Calculated properties

In the lab, NbO2 (P42/mnm) shows a formation enthalpy of -797 kJ/mol (rutile type). Within r2SCAN, rutile niobium dioxide is found to have an energy of formation of -2.80 eV per atom.
Within LDA, a two-dimensional (2D) nanosheet of MnSeTe (remark: doubtful: it includes the strain energy of another functional's geometry) is found to have an energy of formation of -0.10 eV per atom.